First-principles data

LAK on r²SCAN geometries run on amorphous multicomponent oxide with In, Ga and Zn cations in a mole ratio of 1:2:1, Ga atom (bonded to 4 O; 3.43 Å from the defect) at an O vacancy with one H 3.3 Å away (charge -1; as H on metal; the missing O was bonded to 2 Ga and 1 Zn; the metals nearest to the vacant site are In at 1.5 Å, Ga at 1.8 Å, Zn at 2.1 Å, In at 3.2 Å and Ga at 3.3 Å) (remark: such values missed their lab check; a learned potential made the glass; metals trap two of the electrons, and in HSE06 such forms are almost never as stable as charge +1) finished: C_Q(⁷¹Ga) = -19.6 MHz